Computed values

heavily Zn-doped GaN (P6₃mc) at a doping level of 9.2×10²⁰ cm⁻³ (2.08% of Ga replaced), periodic charge-neutral doping, pristine r2SCAN lattice constants by r2SCAN (remark: not checked against measurements) → SOC-induced change in E_VBM − EF (undoped host, rigid-band approximation, same hole concentration) 0.002 eV